a shorted capacitor of tetragonal (P4mm) PbTiO3 (001) between Al(001) electrodes, 16 cation planes thick, ending in TiO2 below and PbO above, fcc Al strained to fit the film, abrupt single-domain model, polarized toward the top interface
functional: r²SCAN+rVV10
remark: the same calculation in HSE06 missed its lab check; carriers spilled into the film in r2SCAN+rVV10, so barriers and fields reflect a pinned band edge, not the interface
conduction-band offset from the electrode Fermi level (P away from the interface): -0.19 eV
φBn at the interface where P points from the film into the electrode: 0.34 eV
hole injection barrier at the electrode from which the polarization points away: 2.25 eV
Φp (P pointing toward the interface): 1.73 eV

W(110)/w-Al0.75Y0.25N(0001)/W(110) capacitor in short circuit, film of 8 cation monolayers, minority cations ordered in zigzag chains, bcc W strained in-plane to the film, single-domain
functional: LDA on r²SCAN+rVV10 geometries
remark: the same calculation in HSE06 missed its lab check; the electrode is strained by up to 5.4%; an interface reacted
conduction-band offset from the electrode Fermi level (P away from the interface): 0.53 eV
φBn at the interface where P points from the film into the electrode: 1.30 eV
hole injection barrier at the electrode from which the polarization points away: 2.25 eV
Φp (P pointing toward the interface): 1.49 eV